DFT results

crystal; symmetry; case; functional; Seebeck coefficient (1e+18 cm⁻³ doping, 600 K) [μV K⁻¹]; Seebeck coefficient (1e+19 cm⁻³ doping, 600 K) [μV K⁻¹]; Seebeck coefficient (1e+20 cm⁻³ doping, 600 K) [μV K⁻¹]; Seebeck coefficient (1e+21 cm⁻³ doping, 600 K) [μV K⁻¹]
ZnVO₃F; No. 11; holes in the valence band; HSE06+SOC; 868; 670; 471; 273